First-principles data

crystal	case	theory	mean length of its S-Mo bonds to the surface (before the kick) [Å]	mean S-Mo bond length within the group (before the kick) [Å]	mean F-Mo bond length within the group (before the kick) [Å]	total Bader charge of the group (before the kick) [e]	Bader charge of the kicked S (before the kick) [e]	mean Bader charge of the Mo bonded to it (before the kick) [e]
MoS2 monolayer with 2.9 added F atoms/nm²	recoil ejection of S2MoF3 from the surface, kick along the outward normal to the group S2MoF3 as a whole, which has 2 S-Mo bonds to the surface and whose S lies 3.93 Å below the highest atom, 1.40 nm² cell at 0 K	r2SCAN	2.45	2.23	1.88	-0.44	-0.61	1.15